Compound & Symmetry & System & Method & Mean C–O distance (defect C to 2 O neighbours) [Å] \\
\hline
ordered Hf$_{0.5}$Zr$_{0.5}$O$_2$ & Pc, No. 7 & defect pair of a La substitutional on Hf and a C substitutional on O, polar ortho. phase, Hf and Zr (001) planes stacked alternately, O site of coordination number 4, net charge +1, C1 defect symmetry & RPBE at r²SCAN's lattice & 1.500 \\